Computed values

Crystal  Symmetry  System  Theory  Remark  Substitution energy [eV]
Mo3Al8  C2/m  Cd substituting for Al (site 2 of 4), 1 in 24  SG4  -  1.39
delafossite ScCuO2  No. 166  tantalum atom occupying a copper lattice site (Ta_Cu), 1 in every 7 substituted  LDA  doubtful: it includes the strain energy of another functional's geometry  1.00
Hf2NbTi2C5  No. 166  silver atom occupying a titanium lattice site (Ag_Ti), 1 in every 8 substituted  PET-OMAD-S (machine-learned potential)  -  7.08
La2PdO2  I4/mmm  Gd substituting for La, 1 in 10  PBEsol  -  -0.12
CaRuBN  P4/nmm  O substituting for N, 1 in 8  PBEsol  -  -3.37
Na2InBiI6  No. 146  arsenic atom occupying a bismuth lattice site (As_Bi), 1 in every 4 substituted  PET-OMat-S (machine-learned potential)  -  1.30
Mg2Ni3As  No. 166  copper atom occupying a nickel lattice site (Cu_Ni), 1 in every 12 substituted  r²SCAN  -  0.46
Al6BP7  No. 160  selenium atom occupying a phosphorus lattice site (Se_P) (site 4 of 7), 1 in every 21 substituted  SevenNet-0+D3(BJ) (machine-learned potential)  -  -0.30
NaGaGeO4  No. 82  cadmium atom occupying a gallium lattice site (Cd_Ga), 1 in every 5 substituted  PET-OMat-S (machine-learned potential)  -  3.72
SnS2  No. 141  beryllium atom occupying a tin lattice site (Be_Sn), 1 in every 8 substituted  PBEsol  -  1.49
Cd2Ge2P3As  No. 5  tellurium atom occupying an arsenic lattice site (Te_As), 1 in every 4 substituted  PBEsol  doubtful  0.65
Ca3NiGa3  No. 2  iron atom occupying a nickel lattice site (Fe_Ni), 1 in every 4 substituted  HSE06  doubtful  0.89
tetragonal SrHfO3  -  antimony atom occupying a hafnium lattice site (Sb_Hf), 1 in every 6 substituted  r²SCAN  -  8.21
Ta3Ru  No. 223  palladium atom occupying a ruthenium lattice site (Pd_Ru), 1 in every 8 substituted  PBEsol  -  0.18
Ca2IrPt3Al4  No. 21  silicon atom occupying an aluminum lattice site (Si_Al) (site 1 of 3), 1 in every 12 substituted  r²SCAN  -  0.36
LaPt3Sn  P2  Al substituting for Sn, 1 in 6  PBEsol  doubtful: it relaxed to a cell whose proportions differ from the given one's by over 8%  -0.51
CaScSn6  No. 123  tantalum atom occupying a scandium lattice site (Ta_Sc), 1 in every 4 substituted  PET-OMAD-S (machine-learned potential)  -  2.59
TiSn3S7Te  No. 156  selenium atom occupying a sulfur lattice site (Se_S) (site 2 of 7), 1 in every 21 substituted  r2SCAN+D3(BJ)  -  0.27
SrYCuS3  No. 63  phosphorus atom occupying a sulfur lattice site (P_S) (5-fold site), 1 in every 18 substituted  PBEsol  -  2.65
Ta3B2  No. 127  tellurium atom occupying a boron lattice site (Te_B), 1 in every 12 substituted  vdW-DF3-opt1  doubtful: it includes the strain energy of another functional's geometry  4.89
BaSrSn2Se4  No. 10  iodine atom occupying a selenium lattice site (I_Se) (next to 1 Ba, 3 Sn and 2 Sr), 1 in every 16 substituted  r²SCAN  doubtful: it includes the strain energy of another functional's geometry  0.92
ZnGa2SiAs4  No. 121  cadmium atom occupying a gallium lattice site (Cd_Ga), 1 in every 10 substituted  MACE-MPA-0 (machine-learned potential)  -  0.78
gahnite (ZnAl2O4)  -  ruthenium atom occupying a zinc lattice site (Ru_Zn), 1 in every 4 substituted  r2SCAN+rVV10  doubtful: it includes the strain energy of another functional's geometry  5.20
Ge5Si2C  No. 35  arsenic atom occupying a carbon lattice site (As_C), 1 in every 4 substituted  r2SCAN+D3(BJ)-ATM  -  -1.87
MnIr4Ga3  I4/mmm  Fe substituting for Mn, 1 in 4  r²SCAN  -  0.71
Li2AuSn2  No. 70  platinum atom occupying a gold lattice site (Pt_Au), 1 in every 6 substituted  r²SCAN  -  -0.50
double perovskite Sr2AlTaO6  -  barium atom occupying a strontium lattice site (Ba_Sr), 1 in every 8 substituted  r²SCAN  -  0.44
K2NaRhH6  No. 164  calcium atom occupying a potassium lattice site (Ca_K), 1 in every 12 substituted  HSE06  doubtful: it includes the strain energy of another functional's geometry  0.33
BeAg2GeSe4  No. 82  bismuth atom occupying a selenium lattice site (Bi_Se), 1 in every 16 substituted  r2SCAN+D3(BJ)-ATM  doubtful: it includes the strain energy of another functional's geometry  2.14
ScCu4Al  F-43m  Zn substituting for Al, 1 in 4  r²SCAN  -  0.48
V6PtGa  No. 200  tin atom occupying a gallium lattice site (Sn_Ga), 1 in every 4 substituted  mBEEF  doubtful: it includes the strain energy of another functional's geometry  0.72
Rb2PtTe2  C2/m  Li substituting for Pt, 1 in 7  r²SCAN  -  0.05